tetragonal CrNi₂Pd (No. 123); PBEsol; lowest optical phonon at the zone centre (negative if imaginary) 165.7 cm⁻¹
Mg2GeSiAs4 (I-42m); PBEsol; shear modulus (Hill average) 20.67 GPa; Young's modulus (Hill average) 55.47 GPa; elastic constant C11 70.62 GPa; elastic constant C12 54.63 GPa; elastic constant C13 44.46 GPa; elastic constant C33 100.9 GPa
orthorhombic AlBNP (No. 25), -3% equibiaxial strain in (010), other strain components zero; LDA; density of states within about 0.2 eV of the Fermi level 0.156 states/eV per atom; mean Fermi velocity 8.870 10⁵ m/s; energy relative to the unstrained cell 24.13 meV/atom; mean in-plane stress, positive in tension -12.16 GPa
antiperovskite Li₃SH; DD-RSH-CAM; calculated smallest direct gap 6.400 eV
Ga2B4As3Sb3 (P3m1), +2% biaxial strain in the (0001) plane; PET-OMat-S (machine-learned potential) (remark: without LO-TO splitting); highest zone-center phonon 629 cm-1
tetragonal Sr₂Mn₂OTe₂F₂ (No. 139), -1% axial strain in the [110] direction; EV93; magnetic moment 0.00 μB/atom
rhombohedral ordered Mg₀.₄Cd₀.₄Hg₀.₂Te (No. 160), -1.2% isotropic strain within the (0001) plane; AM05; volume 34.2 Å³/atom
trigonal HfSn₄Se₁₀ (No. 164); rVV10 (remark: doubtful: the gap is so narrow that the bands may be inverted); hole mass (harmonic mean over directions) 0.500 m_e